Task: estimate the r2SCAN+rVV10 result for bis(ethylcyclopentadienyl)ruthenium adsorbed on a full inhibitor layer of butanal (bound by butanal → C4H7O* + ½ H2; 4.0 per nm²), less one molecule per cell, on pristine W(110) (cell footprint 1.48 nm²).
Answer: shortest distance from the molecule's H to the surface's W 2.86 Å, height of the precursor's Ru above the undisturbed layer's top heavy atom 0.8 Å and net Bader charge of the adsorbed molecule 0.01 e